First-principles data

a single Al adatom on Ir(111) under 1.5% of biaxial tension / r2SCAN+rVV10 / ΔE_hcp-fcc -0.175 eV